First-principles data

vdW-DF2 predicts that Mo₂W₂S₇Se in Pm (remark: doubtful) has an effective mass of electrons of 0.62 m_e.

r2SCAN meta-GGA predicts that YAl3In2N6 in P3m1 has an effective mass of electrons of 0.51 m_e.

GFN1-xTB (tight binding) predicts that PbSi2N4 in P21/m has an effective mass of electrons of 0.62 m_e.

GLLB-SC gives Al₅GaSb₆ in Cm an effective mass of electrons of 0.14 m_e.

DFT (PBE) gives BiNaO₂ in R3̄m (+3% biaxial strain in the (10-10) plane) an effective mass of electrons of 0.34 m_e.

r2SCAN meta-GGA gives SiGe₅N₈ in I4̄ (+2% biaxial strain in the (001) plane) an effective mass of electrons of 0.23 m_e.

DFT (PBEsol) predicts that InAuS3 in C2/c (+2.4% biaxial strain in the (100) plane) has an effective mass of electrons of 0.73 m_e.

r2SCAN meta-GGA gives diamond (C) (-3% biaxial strain in the (001) plane, other dimensions held) an effective mass of electrons of 0.37 m_e. Measurements on unstrained C (diamond, Fd-3m) find an electron mass of 0.386 m_e (single crystal, conductivity, time-resolved cyclotron resonance).